Calculated properties

## orthorhombic Y3Ru2Al9 intermetallic (Immm), neutral Y vacancy (V_Y) (17-fold site), 42-atom cell, from the pure elements
optB86b-vdW results
remark: doubtful: it includes the strain energy of another functional's geometry
formation enthalpy: 4.18 eV

## rhombohedral Ca2Rh3Zn intermetallic (R-3m)
rev-vdW-DF2 results
electronic density of states near the Fermi level (within about 0.4 eV): 0.887 states/eV per atom

## Ba3Fe2O5Te (P4/mmm), neutral Fe vacancy, 33-atom cell
hybrid DFT (HSE06) results
remark: not the ground state
total spin moment per cell: 23.34 Bohr magnetons
largest single-site spin moment (m_max): 4.028 Bohr magnetons

## tetragonal Ti2Ag intermetallic (I4/mmm), substitutional Li on the Ag site (Li_Ag), 1 in 9
DFT-PBEsol results
electronic density of states near the Fermi level (within about 0.4 eV): 0.836 states/eV per atom

## A15 V3Ge (Pm-3n), substitutional Sn on the Ge site (Sn_Ge), 1 in 8
DFT (r2SCAN) results
energy of substitution: 1.20 eV

## orthorhombic cesium sodium hydride CsNa2H3(100) surface (Immm), 8.2 Å film
TPSS results
valence band maximum below the vacuum level: 4.10 eV

## monoclinic InVO4 (C2/m), substitutional S on the O site (S_O) (site 1 of 5), 1 in 32
hybrid DFT (HSE06) results
unit-cell parameter a: 10.42 Å
cell length b: 9.545 Å
lattice constant c: 7.106 Å
mean distance between the dopant and the closest atom: 2.195 Å
ΔV_atom/V_atom: 3.420 %

## Al2CoCu2 (Fmmm)
DFT-PBEsol results
mean atomic volume: 11.8 Å³ per atom